First-principles data

Crystal; System; Theory; Remark; log₁₀ of the uptake-rate ratio of TiN(100) to Si₃N₄ at 150 °C; log₁₀ of the uptake-rate ratio of TiN(100) to Si₃N₄ at 250 °C; log₁₀ of the uptake-rate ratio of TiN(100) to Si₃N₄ at 350 °C
bare TiN(100) versus amorphous Si3N4 with 4.3 NH2 and 4.3 NH per nm²; initial uptake of Co(CO)3(NO) with no inhibitor, precursor at 10 Pa; transition-state theory on r²SCAN+rVV10 (no better than guessing on published processes); "this method missed its lab check on sticking probabilities; first steps on ideal surfaces, not a film's selectivity; one patch of a glass that a learned potential made; the reference surface relaxed to a lower form; the slab has a lower form; this approach missed its lab check on selectivity; uptake on TiN(100) may be too high"; 11.8; 10.4; 9.3